Relaxed structures from a DFT study of the Ga vacancy at the perfect basal screw dislocation in GaN (P63mc)

They can include metastable forms and reference structures, such as a clean host or a free molecule. Learned potentials proposed many of the starting structures, and made any amorphous part.

The defect in the perfect supercell (Ga287N288, net moment 3 μB), relaxed in r2SCAN:
575
Lattice="16.5425 -15.5511 0 16.5425 15.5511 0 0 0 12.7345" pbc="T T T"
N 18.381 -13.415 0
Ga 14.699 -12.955 0
N 14.701 -11.005 0
N 20.228 -11.01 0
Ga 12.863 -10.37 0
Ga 18.38 -10.389 0
N 12.865 -8.417 0
N 18.381 -8.428 0
N 23.896 -8.418 0
Ga 9.189 -7.78 0
Ga 14.703 -7.781 0
Ga 20.217 -7.784 0
N 9.189 -5.826 0
N 14.704 -5.827 0
N 20.218 -5.829 0
N 25.733 -5.827 0
Ga 7.35 -5.188 0
Ga 12.866 -5.189 0
Ga 18.38 -5.19 0
Ga 23.895 -5.189 0
N 7.349 -3.234 0
N 12.866 -3.236 0
N 18.38 -3.237 0
N 23.894 -3.235 0
N 29.407 -3.236 0
Ga 3.665 -2.608 0
Ga 9.188 -2.596 0
Ga 14.704 -2.598 0
Ga 20.218 -2.598 0
Ga 25.732 -2.597 0
N 3.857 -0.7 0
N 9.189 -0.643 0
N 14.704 -0.645 0
N 20.218 -0.645 0
N 25.73 -0.644 0
N 31.233 -0.644 0
Ga 7.348 -0.006 0
Ga 12.867 -0.006 0
Ga 18.38 -0.006 0
Ga 23.892 -0.006 0
Ga 29.398 -0.003 0
N 7.354 1.949 0
N 12.867 1.948 0
N 18.38 1.947 0
N 23.893 1.948 0
N 29.405 1.951 0
Ga 3.701 2.572 0
Ga 9.192 2.587 0
Ga 14.705 2.586 0
Ga 20.218 2.585 0
Ga 25.73 2.587 0
N 9.192 4.54 0
N 14.705 4.539 0
N 20.218 4.538 0
N 25.732 4.54 0
Ga 7.354 5.18 0
Ga 12.867 5.178 0
Ga 18.38 5.176 0
Ga 23.894 5.178 0
N 12.866 7.13 0
N 18.38 7.129 0
N 23.894 7.131 0
Ga 9.191 7.771 0
Ga 14.704 7.767 0
Ga 20.219 7.766 0
N 14.703 9.719 0
N 20.219 9.72 0
Ga 12.866 10.362 0
Ga 18.38 10.351 0
N 18.38 12.309 0
Ga 14.704 12.952 0
N 15.611 -13.597 1.593
Ga 17.449 -12.979 1.612
N 11.945 -11.009 1.592
N 17.456 -11.01 1.599
Ga 15.62 -10.371 1.593
Ga 21.141 -10.371 1.593
N 10.108 -8.418 1.592
N 15.622 -8.418 1.592
N 21.139 -8.418 1.592
Ga 11.946 -7.779 1.592
Ga 17.462 -7.784 1.59
Ga 22.977 -7.78 1.592
N 6.434 -5.829 1.592
N 11.946 -5.827 1.592
N 17.461 -5.83 1.591
N 22.976 -5.827 1.592
Ga 10.108 -5.188 1.591
Ga 15.623 -5.19 1.591
Ga 21.137 -5.19 1.591
Ga 26.652 -5.188 1.592
N 4.593 -3.244 1.595
N 10.108 -3.235 1.591
N 15.623 -3.236 1.591
N 21.137 -3.236 1.591
N 26.651 -3.235 1.592
Ga 6.428 -2.595 1.592
Ga 11.947 -2.597 1.591
Ga 17.461 -2.598 1.591
Ga 22.975 -2.597 1.592
Ga 28.489 -2.597 1.592
N 6.439 -0.641 1.599
N 11.947 -0.644 1.591
N 17.461 -0.645 1.591
N 22.974 -0.644 1.592
N 28.484 -0.643 1.592
Ga 4.591 0.01 1.614
Ga 10.11 -0.005 1.591
Ga 15.623 -0.006 1.591
Ga 21.137 -0.006 1.592
Ga 26.647 -0.005 1.592
Ga 32.148 0.01 1.576
N 10.111 1.948 1.592
N 15.623 1.947 1.591
N 21.137 1.947 1.592
N 26.649 1.949 1.592
N 4.603 1.954 1.6
Ga 6.441 2.589 1.594
Ga 11.948 2.586 1.591
Ga 17.461 2.585 1.592
Ga 22.974 2.586 1.592
Ga 28.486 2.589 1.592
N 6.437 4.542 1.593
N 11.948 4.54 1.592
N 17.462 4.538 1.592
N 22.975 4.539 1.592
Ga 10.111 5.179 1.592
Ga 15.623 5.177 1.592
Ga 21.137 5.177 1.592
Ga 26.65 5.179 1.592
N 10.11 7.132 1.592
N 15.623 7.13 1.592
N 21.138 7.13 1.592
Ga 11.948 7.771 1.592
Ga 17.461 7.766 1.592
Ga 22.976 7.769 1.592
N 11.947 9.724 1.592
N 17.461 9.72 1.592
Ga 15.622 10.357 1.591
Ga 21.138 10.357 1.593
N 15.621 12.307 1.588
Ga 17.467 12.944 1.583
N 0.829 -0.699 1.746
N 18.386 -13.597 3.193
Ga 14.697 -12.962 3.188
N 14.701 -11.01 3.185
N 20.22 -11.005 3.185
Ga 12.864 -10.371 3.184
Ga 18.38 -10.371 3.186
N 12.865 -8.418 3.184
N 18.381 -8.418 3.184
N 23.896 -8.418 3.184
Ga 9.189 -7.78 3.184
Ga 14.703 -7.78 3.184
Ga 20.219 -7.78 3.183
N 9.19 -5.827 3.183
N 14.704 -5.827 3.183
N 20.218 -5.827 3.183
N 25.733 -5.827 3.184
Ga 7.351 -5.188 3.183
Ga 12.866 -5.189 3.183
Ga 18.38 -5.19 3.183
Ga 23.895 -5.188 3.183
N 7.351 -3.235 3.183
N 12.866 -3.236 3.183
N 18.38 -3.236 3.183
N 23.895 -3.235 3.184
N 29.41 -3.235 3.183
Ga 3.676 -2.599 3.183
Ga 9.19 -2.597 3.183
Ga 14.704 -2.598 3.183
Ga 20.218 -2.598 3.183
Ga 25.732 -2.597 3.184
N 3.683 -0.644 3.193
N 9.194 -0.644 3.184
N 14.705 -0.644 3.183
N 20.218 -0.645 3.183
N 25.731 -0.644 3.184
N 31.237 -0.641 3.184
Ga 1.861 0.01 3.188
Ga 7.358 -0.003 3.188
Ga 12.867 -0.006 3.183
Ga 18.38 -0.006 3.183
Ga 23.893 -0.006 3.184
Ga 29.401 -0.003 3.184
N 7.357 1.95 3.186
N 12.867 1.948 3.183
N 18.38 1.947 3.183
N 23.893 1.948 3.184
N 29.403 1.95 3.184
Ga 3.679 2.596 3.186
Ga 9.194 2.588 3.184
Ga 14.705 2.586 3.183
Ga 20.218 2.585 3.183
Ga 25.731 2.587 3.184
N 9.193 4.541 3.184
N 14.705 4.539 3.184
N 20.218 4.538 3.184
N 25.731 4.54 3.184
Ga 7.355 5.181 3.184
Ga 12.867 5.178 3.183
Ga 18.38 5.176 3.184
Ga 23.894 5.178 3.184
N 12.867 7.132 3.184
N 18.38 7.129 3.184
N 23.894 7.131 3.184
Ga 9.191 7.771 3.184
Ga 14.705 7.769 3.184
Ga 20.219 7.767 3.184
N 14.704 9.722 3.184
N 20.22 9.718 3.185
Ga 12.867 10.363 3.183
Ga 18.382 10.357 3.185
N 18.384 12.307 3.183
Ga 14.707 12.956 3.179
N 15.623 -13.602 4.775
Ga 17.46 -12.961 4.78
N 11.945 -11.01 4.776
N 17.461 -11.009 4.777
Ga 15.622 -10.371 4.776
Ga 21.14 -10.369 4.776
N 10.108 -8.419 4.775
N 15.623 -8.418 4.775
N 21.139 -8.416 4.776
Ga 11.946 -7.78 4.775
Ga 17.461 -7.78 4.775
Ga 22.977 -7.779 4.775
N 6.433 -5.828 4.775
N 11.947 -5.827 4.775
N 17.461 -5.827 4.775
N 22.976 -5.826 4.775
Ga 10.109 -5.189 4.775
Ga 15.623 -5.189 4.775
Ga 21.138 -5.189 4.775
Ga 26.653 -5.188 4.775
N 4.597 -3.236 4.776
N 10.109 -3.235 4.775
N 15.623 -3.236 4.775
N 21.137 -3.235 4.775
N 26.652 -3.235 4.775
Ga 6.434 -2.597 4.775
Ga 11.947 -2.597 4.775
Ga 17.461 -2.598 4.775
Ga 22.975 -2.597 4.775
Ga 28.491 -2.597 4.775
N 0.923 -0.641 4.78
N 6.438 -0.643 4.777
N 11.95 -0.644 4.775
N 17.461 -0.645 4.775
N 22.974 -0.644 4.775
N 28.487 -0.643 4.777
Ga 4.602 -0.003 4.78
Ga 10.113 -0.005 4.776
Ga 15.624 -0.006 4.775
Ga 21.137 -0.006 4.775
Ga 26.649 -0.005 4.776
Ga 32.168 -0.006 4.772
N 10.112 1.948 4.776
N 15.624 1.947 4.775
N 21.137 1.947 4.775
N 26.649 1.948 4.776
N 4.598 1.951 4.776
Ga 6.436 2.59 4.776
Ga 11.95 2.587 4.775
Ga 17.462 2.585 4.775
Ga 22.974 2.586 4.775
Ga 28.486 2.588 4.777
N 6.435 4.543 4.776
N 11.949 4.54 4.776
N 17.461 4.539 4.775
N 22.975 4.539 4.775
Ga 10.111 5.18 4.776
Ga 15.624 5.178 4.775
Ga 21.137 5.177 4.776
Ga 26.65 5.179 4.776
N 10.11 7.133 4.775
N 15.623 7.131 4.776
N 21.138 7.13 4.776
Ga 11.948 7.771 4.775
Ga 17.461 7.769 4.776
Ga 22.975 7.77 4.775
N 11.948 9.725 4.775
N 17.461 9.722 4.776
Ga 15.624 10.364 4.775
Ga 21.138 10.362 4.776
N 15.625 12.318 4.773
Ga 17.465 12.956 4.771
N 18.384 -13.6 6.367
Ga 14.703 -12.965 6.367
N 14.703 -11.011 6.367
N 20.22 -11.008 6.367
Ga 12.865 -10.372 6.367
Ga 18.381 -10.37 6.367
N 12.866 -8.419 6.367
N 18.381 -8.417 6.367
N 23.896 -8.417 6.367
Ga 9.189 -7.78 6.367
Ga 14.704 -7.78 6.367
Ga 20.219 -7.779 6.367
N 9.19 -5.827 6.367
N 14.704 -5.827 6.367
N 20.218 -5.826 6.367
N 25.733 -5.826 6.367
Ga 7.352 -5.189 6.367
Ga 12.866 -5.189 6.367
Ga 18.38 -5.189 6.367
Ga 23.895 -5.188 6.367
N 7.353 -3.236 6.367
N 12.866 -3.236 6.367
N 18.38 -3.236 6.367
N 23.895 -3.235 6.367
N 29.411 -3.234 6.367
Ga 3.677 -2.597 6.367
Ga 9.191 -2.597 6.367
Ga 14.704 -2.597 6.367
Ga 20.218 -2.597 6.367
Ga 25.733 -2.597 6.367
N 3.68 -0.643 6.367
N 9.194 -0.643 6.367
N 14.705 -0.644 6.367
N 20.218 -0.644 6.367
N 25.731 -0.644 6.367
N 31.249 -0.642 6.367
Ga 1.844 -0.002 6.367
Ga 7.358 -0.004 6.367
Ga 12.868 -0.005 6.367
Ga 18.38 -0.006 6.367
Ga 23.893 -0.005 6.367
Ga 29.41 -0.005 6.367
N 7.355 1.95 6.367
N 12.868 1.948 6.367
N 18.38 1.947 6.367
N 23.893 1.948 6.367
N 29.407 1.949 6.367
Ga 3.679 2.591 6.367
Ga 9.193 2.588 6.367
Ga 14.705 2.586 6.367
Ga 20.218 2.585 6.367
Ga 25.73 2.587 6.367
N 9.192 4.541 6.367
N 14.705 4.539 6.367
N 20.218 4.538 6.367
N 25.731 4.54 6.367
Ga 7.354 5.181 6.367
Ga 12.868 5.179 6.367
Ga 18.38 5.177 6.367
Ga 23.893 5.178 6.367
N 12.867 7.133 6.367
N 18.381 7.13 6.367
N 23.894 7.132 6.367
Ga 9.192 7.772 6.367
Ga 14.705 7.771 6.367
Ga 20.218 7.77 6.367
N 14.706 9.725 6.367
N 20.218 9.723 6.367
Ga 12.868 10.364 6.367
Ga 18.381 10.363 6.367
N 18.381 12.316 6.367
Ga 14.707 12.956 6.367
N 15.623 -13.602 7.959
Ga 17.46 -12.961 7.954
N 11.945 -11.01 7.958
N 17.461 -11.009 7.957
Ga 15.622 -10.371 7.958
Ga 21.14 -10.369 7.958
N 10.108 -8.419 7.959
N 15.623 -8.418 7.959
N 21.139 -8.416 7.958
Ga 11.946 -7.78 7.959
Ga 17.461 -7.78 7.959
Ga 22.977 -7.779 7.959
N 6.433 -5.828 7.959
N 11.947 -5.827 7.959
N 17.461 -5.827 7.959
N 22.976 -5.826 7.959
Ga 10.109 -5.189 7.959
Ga 15.623 -5.189 7.959
Ga 21.138 -5.189 7.959
Ga 26.653 -5.188 7.959
N 4.596 -3.236 7.958
N 10.109 -3.235 7.959
N 15.623 -3.236 7.959
N 21.137 -3.235 7.959
N 26.652 -3.235 7.959
Ga 6.434 -2.597 7.959
Ga 11.947 -2.597 7.959
Ga 17.461 -2.598 7.959
Ga 22.975 -2.597 7.959
Ga 28.491 -2.597 7.959
N 0.923 -0.641 7.954
N 6.438 -0.643 7.957
N 11.95 -0.644 7.959
N 17.461 -0.645 7.959
N 22.974 -0.644 7.959
N 28.487 -0.643 7.957
Ga 4.602 -0.003 7.953
Ga 10.113 -0.005 7.958
Ga 15.624 -0.006 7.959
Ga 21.137 -0.006 7.959
Ga 26.649 -0.005 7.958
Ga 32.168 -0.006 7.962
N 10.112 1.948 7.958
N 15.624 1.947 7.959
N 21.137 1.947 7.959
N 26.649 1.948 7.958
N 4.598 1.951 7.958
Ga 6.436 2.589 7.958
Ga 11.95 2.587 7.958
Ga 17.462 2.585 7.959
Ga 22.974 2.586 7.959
Ga 28.486 2.588 7.957
N 6.435 4.542 7.958
N 11.949 4.54 7.958
N 17.461 4.539 7.959
N 22.975 4.539 7.959
Ga 10.111 5.18 7.958
Ga 15.624 5.178 7.959
Ga 21.137 5.177 7.958
Ga 26.65 5.179 7.959
N 10.11 7.133 7.959
N 15.624 7.131 7.958
N 21.138 7.13 7.958
Ga 11.948 7.771 7.959
Ga 17.461 7.769 7.958
Ga 22.975 7.77 7.959
N 11.948 9.725 7.959
N 17.461 9.722 7.958
Ga 15.624 10.364 7.96
Ga 21.138 10.362 7.959
N 15.625 12.318 7.961
Ga 17.465 12.956 7.963
N 18.386 -13.597 9.541
Ga 14.697 -12.962 9.546
N 14.701 -11.01 9.549
N 20.22 -11.005 9.549
Ga 12.864 -10.371 9.55
Ga 18.38 -10.371 9.549
N 3.683 -0.644 9.54
N 9.194 -0.644 9.55
N 25.731 -0.644 9.55
N 31.237 -0.641 9.55
Ga 1.86 0.01 9.546
Ga 7.358 -0.003 9.546
Ga 29.401 -0.003 9.55
N 7.357 1.95 9.548
N 29.403 1.95 9.55
Ga 3.679 2.596 9.548
Ga 9.194 2.588 9.55
Ga 7.355 5.181 9.55
Ga 20.219 7.767 9.55
N 14.704 9.722 9.55
N 20.219 9.718 9.549
Ga 18.382 10.357 9.55
N 12.865 -8.418 9.551
N 18.381 -8.418 9.55
N 23.896 -8.418 9.55
Ga 9.189 -7.78 9.55
Ga 14.704 -7.78 9.55
Ga 20.219 -7.78 9.551
N 9.19 -5.827 9.551
N 14.704 -5.827 9.551
N 20.218 -5.827 9.551
N 25.733 -5.827 9.55
Ga 7.351 -5.188 9.551
Ga 12.866 -5.189 9.551
Ga 18.38 -5.19 9.551
Ga 23.895 -5.188 9.551
N 7.351 -3.235 9.551
N 12.866 -3.236 9.551
N 18.38 -3.236 9.551
N 23.894 -3.235 9.55
N 29.41 -3.235 9.551
Ga 3.676 -2.599 9.551
Ga 9.19 -2.597 9.551
Ga 14.704 -2.598 9.551
Ga 20.218 -2.598 9.551
Ga 25.732 -2.597 9.55
N 14.705 -0.644 9.551
N 20.218 -0.645 9.551
Ga 12.867 -0.006 9.551
Ga 18.38 -0.006 9.551
Ga 23.893 -0.005 9.55
N 12.867 1.948 9.551
N 18.38 1.947 9.551
N 23.893 1.948 9.55
Ga 14.705 2.586 9.551
Ga 20.218 2.585 9.55
Ga 25.731 2.587 9.55
N 9.193 4.541 9.55
N 14.705 4.539 9.55
N 20.218 4.539 9.55
N 25.731 4.54 9.55
Ga 12.867 5.178 9.551
Ga 18.38 5.177 9.55
Ga 23.894 5.178 9.55
N 12.867 7.132 9.551
N 18.38 7.129 9.55
N 23.894 7.131 9.55
Ga 9.191 7.771 9.55
Ga 14.705 7.769 9.55
Ga 12.867 10.363 9.551
N 18.384 12.307 9.551
Ga 14.707 12.956 9.555
N 0.829 -0.699 10.989
N 15.611 -13.597 11.141
Ga 17.449 -12.979 11.122
N 11.945 -11.009 11.142
N 17.456 -11.01 11.135
Ga 15.62 -10.371 11.141
Ga 21.141 -10.371 11.141
N 10.108 -8.418 11.143
N 15.622 -8.418 11.142
N 21.139 -8.418 11.142
Ga 11.946 -7.779 11.142
Ga 17.462 -7.784 11.144
Ga 22.977 -7.78 11.143
N 6.434 -5.829 11.142
N 11.946 -5.826 11.142
N 17.461 -5.83 11.143
N 22.976 -5.827 11.142
Ga 10.108 -5.188 11.143
Ga 15.623 -5.19 11.143
Ga 21.137 -5.19 11.143
Ga 26.652 -5.188 11.142
N 4.593 -3.244 11.139
N 10.108 -3.235 11.143
N 15.623 -3.236 11.143
N 21.137 -3.236 11.143
N 26.651 -3.235 11.142
Ga 6.428 -2.595 11.142
Ga 11.947 -2.597 11.143
Ga 17.461 -2.598 11.143
Ga 22.975 -2.597 11.142
Ga 28.489 -2.597 11.142
N 6.439 -0.641 11.135
N 11.947 -0.644 11.143
N 17.461 -0.645 11.143
N 22.974 -0.644 11.142
N 28.484 -0.643 11.142
Ga 4.592 0.011 11.12
Ga 10.11 -0.005 11.143
Ga 15.623 -0.006 11.143
Ga 21.137 -0.006 11.142
Ga 26.647 -0.005 11.142
N 10.111 1.948 11.142
N 15.623 1.947 11.142
N 21.137 1.947 11.142
N 26.649 1.949 11.142
N 4.603 1.955 11.133
Ga 6.441 2.589 11.14
Ga 11.948 2.586 11.142
Ga 17.461 2.585 11.142
Ga 22.974 2.586 11.142
Ga 28.486 2.589 11.142
N 6.437 4.542 11.141
N 11.948 4.54 11.142
N 17.461 4.538 11.142
N 22.975 4.539 11.142
Ga 10.111 5.179 11.143
Ga 15.623 5.177 11.142
Ga 21.137 5.177 11.142
Ga 26.65 5.179 11.142
N 10.11 7.132 11.142
N 15.623 7.13 11.142
N 21.138 7.13 11.142
Ga 11.948 7.771 11.142
Ga 17.461 7.767 11.142
Ga 22.976 7.769 11.142
N 11.947 9.724 11.142
N 17.461 9.72 11.142
Ga 15.622 10.357 11.143
Ga 21.138 10.357 11.141
N 15.622 12.307 11.146
Ga 32.148 0.01 11.158
Ga 17.467 12.944 11.152
